| Formula | Case | Functional | Remark | Result |
|---|---|---|---|---|
| amorphous MoO3 with an OH density of 4.1 nm⁻², as a model of native Mo oxide | reaction O-H* + Ru(acac)3 → O-Ru(acac)2* + Hacac (Ru(acac)3 = tris(acetylacetonato)ruthenium), A = 1.46 nm² per cell | HSE06-D3(BJ)//r2SCAN+rVV10 | not checked against measurements; one patch of a glass that a learned potential made | reaction energy from the separated reactants to the separated products -1.06 eV |
| the reaction Al(CH3)2Cl* + TaF5* → Al(CH3)2ClF* + TaF4* on Al-terminated Al3Ta(110) | - | RPBE//rev-vdW-DF2 | this method puts whole depositions too far uphill | ΔE_rxn (species adsorbed separately) -0.75 eV |
| amorphous Si2N2O with 1.7 NH2, 3.4 OH and 3.4 NH per nm² | reaction N-H* + HfCp(NMe2)3 → N-Hf(C5H5)(NMe2)2* + HNMe2 (HfCp(NMe2)3 = (cyclopentadienyl)tris(dimethylamido)hafnium), 1.18 nm² cell | rev-vdW-DF2//r2SCAN+rVV10 | not checked against measurements; its edge-sharing tetrahedra may be unusually reactive; one patch of a glass that a learned potential made; the slab has a lower form | reaction energy from the separated reactants to the adsorbed products -0.84 eV; reaction energy from the separated reactants to the separated products -0.74 eV; desorption energy of the gaseous by-product 0.10 eV |
| formation of MoO(HCl)(NH2)Cl2* from MoO(NH3)Cl3* on the Mo/N-terminated (001) surface of β-Mo2N | - | optB88-vdW//rev-vdW-DF2 | this method puts whole depositions too far uphill | ΔE_rxn (species adsorbed separately) 1.07 eV |
| bare Cu(111) | reaction benzotriazole → C6H4N3* + H* (by C-H scission), 0.88 nm² cell | RPBE//r2SCAN+rVV10 | not checked against measurements | reaction energy from the separated reactants to the adsorbed products 1.04 eV |
| the reaction BH3* + Cl* → BH2* + HCl* on Rh(111) precovered with 4.0 Cl per nm² | 1.01 nm² cell | optB88-vdW//rev-vdW-DF2 | not checked against measurements; an adsorbed state may be short-lived | ΔE_rxn (species adsorbed separately) 0.94 eV |
| Al(N(CH3)2)Cl* → Al(N(CH3)2)* + Cl* on the Al/Co-terminated CoAl(110) surface | - | RPBE//rev-vdW-DF2 | this method puts whole depositions too far uphill | ΔE_rxn (species adsorbed separately) -0.07 eV |
| (110) surface of niobium carrying 4.9 Cl per nm² on the terrace | etch step *NbCl4 + *Cl → NbCl5(g) (the Nb is an adatom, and takes Cl from the terrace), surface area of 1.23 nm² per cell | r2SCAN+rVV10 | not checked against measurements; its electronic state is in doubt | reaction energy to the adsorbed product in its most stable configuration found 0.70 eV; energy to desorb the gaseous product from its lowest-energy adsorbed form found 5.96 eV |
| adsorbed NH3 + adsorbed Br → adsorbed NH2 + adsorbed HBr on Al-terminated Al3Ti(110) | - | rev-vdW-DF2 | not checked against measurements | ΔE_rxn (species adsorbed separately) 1.02 eV |
| amorphous HfO2 with 6.7 OH/nm² | reaction [C5H7O2]* + Ru(tmm)(CO)3 → [C5H7O2]Ru(tmm)(CO)2* + CO (Ru(tmm)(CO)3 = tricarbonyl(trimethylenemethane)ruthenium) at a full inhibitor layer of acetylacetone (enol) (bound by Hacac + OH* → C5H7O2* + H2O; 3.3 per nm²), less one molecule per cell,, A = 1.19 nm² per cell | rev-vdW-DF2//r2SCAN+rVV10 | not checked against measurements; one patch of a glass that a learned potential made | reaction energy from the separated reactants to the adsorbed products 1.08 eV; reaction energy from the separated reactants to the separated products 1.22 eV |
| reaction Zr(Cp)* → Zr* + (Cp)* on Si-terminated ZrSi2(021) (axes c < a < b) | - | optB88-vdW//rev-vdW-DF2 | this method puts whole depositions too far uphill | ΔE_rxn (species adsorbed separately) 1.89 eV |
| surface reaction cyclo[CH(SiH3)CHCHCHCH](ads) → cyclo[CH(SiH2)CHCHCHCH](ads) + H(ads) on NiSi(111) with mixed Ni/Si termination | - | rev-vdW-DF2 | not checked against measurements | ΔE_rxn (species adsorbed separately) -0.90 eV |
| 4H-SiC(0001) with a single hydrogen atom chemisorbed on each first-layer Si atom | etch step (*C)SiH3 + H(g) → *C• + SiH4(g) (H• breaking the last Si-C back bond, from the Si side; once the site has reacted with 2 H2), simulation cell of 0.98 nm² | r2SCAN+rVV10 | not checked against measurements; may include the relief of strain in an etched pit; on the hexagonally stacked one of this polytype's two terraces; other bonds change too | reaction energy from separated reactants to separated products -2.11 eV; final-state energy relative to the separated reactants (products still adsorbed) -2.36 eV; desorption energy of the gas-phase product 0.26 eV |
| clean (100)-oriented TiN surface | reaction TiCl4 → TiCl3* + Cl*, A = 1.16 nm² per cell | RPBE//r2SCAN+rVV10 | not checked against measurements; the path was followed in a higher electronic state | reaction energy from the separated reactants to the adsorbed products -1.19 eV |
| hydroxylated m-ZrO2(-111), bridging OH coverage 4.5 nm⁻² | reaction O-H* + HfCl4 → O-HfCl3* + HCl at a full inhibitor layer of aniline (bound by aniline + OH* → C6H6N* + H2O; 2.3 per nm²), A = 1.33 nm² per cell | rev-vdW-DF2//r2SCAN+rVV10 | not checked against measurements; the separated products may be too high | reaction energy from the separated reactants to the separated products -1.04 eV |
| Si(100)-(2×1) passivated with one Cl per dimer atom (two per dimer) | etch step Cl(g) → Cl (on its neighbour Si), with the surface's Ge-Si (the named bond) parted (the first reaction of Cl• near the Ge-Si dimer bond of (*Si)2(*SiCl)GeCl; Ge in place of the reacting Si atom), surface area of 1.18 nm² per cell | RPBE//r2SCAN+rVV10 | not checked against measurements; the path was followed in a higher electronic state; without the halogen atom's spin-orbit coupling | reaction energy referenced to the separated reactants -0.88 eV |
| H-transfer step from adsorbed BHCl2 to the Ir(111) surface, BHCl2* → BCl2* + H* | - | RPBE//rev-vdW-DF2 | not checked against measurements | ΔE_rxn (species adsorbed separately) -0.78 eV |
| 7 at.% F-doped silica glass (SiOF) modeled as Si36F8O68 | reaction Si-F + HF → Si-F + HF of one molecule with one Si-F bond, for a single 1.58 Å bond judged typical, the attacked silicon binding fluorine at 1.58 Å and three oxygen atoms at 1.60, 1.60 and 1.61 Å, the leaving fluorine binding 1 Si | r2SCAN on r2SCAN+rVV10 geometries | the same calculation in r2SCAN+rVV10 missed its lab check on reaction energies; the glass is a bond-switching model; an exchange, so it measures only a rearrangement of the glass | net reaction energy (zero at infinitely separated molecule and glass, byproduct evolved as free gas, exothermic negative) 0.00 eV |
| reaction Mo(PhEt)* + O* → Mo* + cyclo[C(CH2CH3)(O)CHCHCHCHCH]* on Mo(321) | PhEt: ethylbenzene | rev-vdW-DF2 | this method puts whole depositions too far uphill | ΔE_rxn (species adsorbed separately) 1.69 eV |
| β-Si3N4 (0001) surface with NH2 and NH densities of 6.0 and 6.0 nm⁻², respectively | reaction N-H* + N-Hf(NH2)3* → (N)2Hf(NH2)2* + NH3 (condensation; following N-H* + HfCl4 → N-HfCl3* + HCl and then N-HfCl3* + NH3 → N-HfCl2(NH2)* + HCl and then N-HfCl2(NH2)* + NH3 → N-HfCl(NH2)2* + HCl and then N-HfCl(NH2)2* + NH3 → N-Hf(NH2)3* + HCl; the grafted Hf is bonded to one N and two NH2 of the surface), A = 1.50 nm² per surface cell | HSE06-D3(BJ)//r2SCAN+rVV10 | not checked against measurements | net reaction energy to the desorbed, separated products -0.02 eV; ΔE_rxn (separated products, best site found) -0.06 eV; reaction energy with products still adsorbed -0.37 eV; desorption energy of the gaseous product 0.35 eV |
| the reaction CH3N* → CH2N* + H* on Si-terminated PtSi(011) (axes b < a < c) | - | RPBE//rev-vdW-DF2 | not checked against measurements; the surface itself rearranges | ΔE_rxn (species adsorbed separately) -0.43 eV |
| a-SiO2 with OH:Si = 1:6 (Si36O75H6 cell) | reaction Si-O + HCl → Si-Cl + H-O of one molecule with one Si-O bond, a single typical 1.6 Å bond between the attacked Si (bound to 4 O) and the leaving O (bound to 2 Si, bond angle 150°) | PBE0-D3(BJ) on r2SCAN+rVV10 geometries | the same calculation in r2SCAN+rVV10 missed its lab check on reaction energies; the glass is a bond-switching model | energy of reaction from the separated gas molecule and glass, negative when energetically favored 0.54 eV |
| HfSiO4 (amorphous) | reaction Hf-O + H2 → Hf-H + H-O of one molecule with one Hf-O bond, attack on Hf bonded to 6 O, cleaving one typical 2.06 Å bond to O that links 3 Hf, at 111° and 115° to that bond | r2SCAN+rVV10 | this method missed its lab check on reaction energies; a learned potential made the glass; other bonds change too; the search is unsure in glasses with a metal; the attacked bond doesn't fully break | energy of reaction from the separated gas molecule and glass, negative when energetically favored 1.22 eV |
| cleavage of hydrogen from surface-bound SiH2CH3, with SiHCH3 and H both staying adsorbed, on tetragonal MoSi2(112) terminated by silicon | - | r2SCAN+rVV10//rev-vdW-DF2 | not checked against measurements | ΔE_rxn (species adsorbed separately) -0.43 eV |
| hydroxylated tetragonal SrTiO3(001), SrO-ended, with 3.3 OH that bridge two Sr and 3.3 lattice OH per nm² | etch step HF(g) → F (on 2 Sr) + H (on 1 OH) (HF splitting its H-F bond, starting over Sr and O), surface area of 1.21 nm² per cell | r2SCAN+rVV10 | not checked against measurements; the surface is metastable, as it has a lower form | reaction energy referenced to the separated reactants -1.42 eV; net energy change ΔE from infinitely separated reactants to the lowest-energy product structure found for the same dissociation (whether or not bonded as in the equation) -1.93 eV |
| H-terminated Ge(111) (one H per surface Ge atom) | etch step (*Ge)3GeF + F2(g) → (*Ge)2GeF2 + *GeF (F2 breaking the Ge-Ge back bond), simulation cell of 1.25 nm² | HSE06-D3(BJ)//r2SCAN+rVV10 | not checked against measurements | ΔE_rxn from isolated reactants to product -5.40 eV |
| reaction Ru(C6H6)(tmm)* → Ru(tmm)* + C6H6* on Ru(0001) | tmm: trimethylenemethane | optB88-vdW//rev-vdW-DF2 | this method puts whole depositions too far uphill | ΔE_rxn (species adsorbed separately) -2.63 eV |
| MoOCl3* → MoOCl2* + Cl* on the Si-terminated Mo3Si(110) surface | - | rev-vdW-DF2 | this method puts whole depositions too far uphill | ΔE_rxn (species adsorbed separately) -0.19 eV |
| amorphous SiO2 with 4.1 OH/nm² | reaction O-H* + Ru(EtCp)2 → O-Ru(EtCp)* + EtCpH (Ru(EtCp)2 = bis(ethylcyclopentadienyl)ruthenium) at a full inhibitor layer of CF3COOH (bound by CF3COOH + OH* → C2O2F3* + H2O; 3.4 per nm²), A = 1.45 nm² per cell | r2SCAN+rVV10 | not checked against measurements; one patch of a glass that a learned potential made; the slab has a lower form | reaction energy from the separated reactants to the adsorbed products 1.50 eV |
| elementary step CHCH(O)CHCHC* + * → CCHCHCHO* + CH* on W(110) | - | RPBE//rev-vdW-DF2 | not checked against measurements | ΔE_rxn (species adsorbed separately) -1.11 eV |
| reaction Ru(CH3C(O)CC(CH3)O)(acac)* → Ru(acac)* + CH3C(O)CC(CH3)O* on Ru/Si-terminated CsCl-type RuSi(110) | acac: acetylacetonate | RPBE//rev-vdW-DF2 | this method puts whole depositions too far uphill | ΔE_rxn (species adsorbed separately) -1.29 eV |
| amorphous TiO2 with 4.1 OH/nm² | reaction O-H* + Ti(NMe2)4 → O-Ti(NMe2)3* + HNMe2 (Ti(NMe2)4 = tetrakis(dimethylamido)titanium), A = 1.46 nm² per cell | rev-vdW-DF2//r2SCAN+rVV10 | not checked against measurements; one patch of a glass that a learned potential made | reaction energy from the separated reactants to the adsorbed products -2.16 eV; reaction energy from the separated reactants to the separated products -1.64 eV; desorption energy of the gaseous by-product 0.52 eV |